Simulation summary

Task: estimate the GGA-PBEsol result for CoCu3Se4 [P-43m].
Answer: volume 20 Å³/atom

Task: estimate the GGA-PBEsol result for ClNaO2 [C2/c].
Answer: volume 15 Å³/atom

Task: estimate the r2SCAN+D3(BJ) result for AgCuS6 [C2/m].
Answer: volume 21 Å³/atom

Task: estimate the GGA-PBEsol result for Mo3Nb2 [C2/m].
Answer: volume 16 Å³/atom

Q: What does r2SCAN+D3(BJ) give for I4NbORb [P-1]?
A: The volume is 33 Å³/atom.

Q: What does GGA-PBEsol give for BrCs5H4 [C2/m]?
A: The volume is 34 Å³/atom.

Task: estimate the EAM (force field) result for Mo4Ta3 [I4/mmm].
Answer: volume 17 Å³/atom

Task: estimate the GGA-PBEsol result for Au2Bi2NaRb3 [Pm].
Answer: volume 35 Å³/atom

Task: estimate the PET-OMat-S (machine-learned potential) result for Ag2CuMgSc4 [Amm2].
Answer: volume 20 Å³/atom

Q: What does r²SCAN give for Sc4CBiPb [Cmcm]?
A: The volume is 22 Å³/atom.

Task: estimate the LDA result for BaMg2AuSi [Fmm2].
Answer: volume 23 Å³/atom

Task: estimate the HSE result for Br3Cs2I3Pb2 [Pmc2_1].
Answer: volume 44 Å³/atom